First-principles data

Q: What does transition-state theory on r2SCAN+rVV10 give for Mo(CO)6 adsorbed on a full inhibitor layer of CF3COOH (bound by CF3COOH + NH2* → C2O2F3* + NH3; 3.4 per nm²) on amorphous Si3N4 with 4.3 NH2 and 4.3 NH per nm² (1.16 nm² cell) (remark: not checked against measurements; one patch of a glass that a learned potential made; the slab has a lower form; with estimated vibrations)?
A: The activation energy of non-dissociative desorption at 250 °C (Arrhenius) is 0.58 eV, the log10 of the pre-exponential for desorption of the adsorbed molecule without reaction, in s⁻¹, at 250 °C is 16.4, the log10[k_des,mol (s⁻¹)] at 150 °C is 9.5, the log10[k_des,mol (s⁻¹)] at 250 °C is 10.8 and the log10[k_des,mol (s⁻¹)] at 350 °C is 11.7.